DFT results

TaLaSrBaO6 [Cm] by DFT-r2SCAN (remark: doubtful) => reciprocal of the direction-averaged inverse hole effective mass 3.317 m_0
Fe4TaHf2Ge4 [Immm] by DFT-r2SCAN (remark: doubtful) => E_form -0.3 eV per atom
IrInF6 [R-3] by WC => calculated band gap 1.4 eV
SiC [P3m1], +2% uniaxial strain parallel to [1-100] by GFN1-xTB (tight binding) => electron band mass 0.61 m_0 [experiment: unstrained SiC (phase not stated): electron mass = 0.6 m_e (mean value)]